Computed values

compound; symmetry; case; theory; remark; result
Co(CO)3(NO) adsorbed on amorphous HfO2 with 6.7 OH per nm²; -; coverage 0.84 per nm², intact; rev-vdW-DF2//r2SCAN+rVV10; "not checked against measurements; one small patch, and a learned potential made the glass"; adsorption energy (negative if bound) -0.51 eV
thermal ALD of NiSi2 on Si-terminated NiSi2(111) from Ni(iPr-dad)2, then SiH4, then H2; -; doses: 10 Pa for 2 s then 100 Pa for 10 s then 100 Pa for 10 s, with 5 s purges, iPr-dad: 1,4-diisopropyl-1,4-diazabutadiene; a mean-field microkinetic model on optB88-vdW//rev-vdW-DF2 (worse than guessing on published processes); "this model missed its lab check; growth from the precursor alone may be false; the model has no sink for the precursor's carbon, so any that stays limits growth; unlimited, CVD-like growth from an endless supply of gas, off the film's composition, with solid C favoured"; "net Ni deposition per ALD cycle at 400 °C 1.1 atoms/nm²; net Si deposition per ALD cycle at 400 °C 1.5 atoms/nm²"
cubic rhodium; Fm-3m, cubic; Zn_Rh at the 1/2⟨110⟩ edge dislocation, Burgers vector 1/2⟨110⟩, line along ⟨112⟩, glide plane (111), one defect per 9.3 Å of line; PBEsol; the same calculation in r2SCAN missed its lab check in other metals; binding energy to the dislocation (positive = attractive) 0.32 eV
amorphous gallium-zinc oxide (1:1 Ga:Zn); -; "Ga atom (neighbours O at 1.81, 1.85, 1.93 and 1.97 Å; nearest metal Ga at 3.07 Å; 2.13 Å from the defect) at an O vacancy (charge +1; the missing O was bonded to 1 Ga and 3 Zn; nearest metals Zn at 1.9 Å, Zn at 2.0 Å, Zn at 2.1 Å, Ga at 2.1 Å and Ga at 3.2 Å)"; r2SCAN; "not checked against measurements; a learned potential made the glass; this method's Ga and In couplings were 30 to 70% too small in two measured radicals; the isotropic part lacks core polarization; this form is never the stable one in HSE06"; "⁶⁹Ga Fermi-contact hyperfine constant 53.0 MHz; smallest-magnitude principal value of the ⁶⁹Ga hyperfine tensor 49.4 MHz; ⁶⁹Ga hyperfine tensor eigenvalue of second-largest magnitude 50.0 MHz; ⁶⁹Ga HFC tensor principal value of greatest magnitude 59.7 MHz"
substitutional F on the N site at the 180° domain wall lying in the (10-10) plane of wurtzite GaN; -; the zigzag inversion boundary IDB*, charge +2, one defect per 99 Å² of wall, wall moving held flat; PBEsol on r2SCAN+rVV10 geometries; "not checked against measurements; uncorrected for its images' field, which can attract the wall"; "domain-wall step barrier through the defect, easier direction 2.680 eV; harder-direction activation barrier for a domain-wall step across the defect 3.235 eV; highest overall energy barrier for domain-wall motion past the defect in the easier direction 3.661 eV; maximum cumulative energy rise as the domain wall passes the defect, harder direction 3.701 eV"
amorphous indium-zinc oxide (1:3 In:Zn); -; "Zn atom (neighbours O at 1.94, 1.96 and 2.10 Å; H at 1.57 Å; nearest metal Zn at 2.82 Å; 1.57 Å from the defect) at an O vacancy holding one H (charge -1; as H on metal; the missing O was bonded to 1 In and 3 Zn; nearest metals In at 1.4 Å, Zn at 1.8 Å, Zn at 2.1 Å, Zn at 2.7 Å and Zn at 3.3 Å)"; HSE06 on r2SCAN geometries; "such values missed their lab check; a learned potential made the glass; it may ionize in a larger cell; metals trap two of the electrons, and in HSE06 such forms are almost never as stable as charge +1; the sign means little, as η is near 1"; "⁶⁷Zn quadrupolar coupling constant C_Q -27.4 MHz; quadrupolar asymmetry parameter η_Q 0.95"
dimer-reconstructed Si(100)-(2×1) surface with each dimer atom capped by one Cl; -; "etch step (*Ge)(*Si)(*SiCl)SiCl + HCl(g) → (*Ge)(*Si)SiCl2 + *SiHCl (HCl breaking the Si-Si dimer bond; Ge in place of one of the site's Si neighbours), 1.18 nm² cell"; ωB97M-V//r2SCAN+rVV10; "r2SCAN+rVV10 missed its lab check on barriers; a lower path may exist"; "barrier height measured from the adsorbed state 1.90 eV; E_TS relative to the separated reactants 1.75 eV; E_a,rev 1.97 eV; effective barrier, defined as the largest rise from any state to a later state 1.90 eV"
amorphous SiO2 with 4.1 OH/nm²; -; "band of the rock of CH2 bonded to C and N (mixed with the rock of CH3 bonded to C; the lower in wavenumber of 2 such; 3 modes per cell) at the reacting site before the step O-H* + O-Hf(NEtMe)3* → (O)2Hf(NEtMe)2* + HNEtMe (earlier: Hf(NEtMe)4 binds at O-H and loses NEtMe as HNEtMe), 1.5 nm² cell"; r2SCAN+rVV10; one small patch, and a learned potential made the glass; share of the assigned vibration in the band 46 %